Simulation summary

Formula, System, Theory, Remark, Hirshfeld charge of the hafnium atom in the product [e], net atomic charge on the product's reaction-site Si from Hirshfeld population analysis [e]
gas-phase reaction HfCpCl3 + cyclo[CH2SiH2CH2SiH2] → Hf(CH2SiH2CH2SiH2Cl)CpCl2, second reactant: a molecular model of a carbosilane ring of two Si; surface modeled: a low-k organosilicate, ωB97X-D3(BJ), -, 0.58, 0.35
the gas-phase reaction HfI4 + cyclo[OSiH2OSiH2OSiH2OSiH2] → Hf(OSiH2OSiH2OSiH2OSiH2I)I3, second reactant: a molecular model of a siloxane ring of four Si; surface modeled: silica, ωB97X-D3(BJ), "the new group bends back onto the metal, which a surface may not allow; the bond is only partly broken in the product", 0.45, 0.38
gas-phase reaction Hf(MeCp)2(CH3)2 + Si(O)(OSiH3)2 → Hf(OSi(CH3)(OSiH3)2)(MeCp)2(CH3), "second reactant: a molecular model of a silanone, which is an Si=O; surface modeled: silica", ωB97X-D3(BJ), -, 0.58, 0.53
the gas-phase reaction Hf(CH3O)(MeCp)2(CH3) + cyclo[NHSiH2NHSiH2] → Hf(NHSiH2NHSiH2CH3)(CH3O)(MeCp)2, second reactant: a molecular model of a silazane ring of two Si; surface modeled: silicon nitride, ωB97X-D3(BJ), -, 0.60, 0.37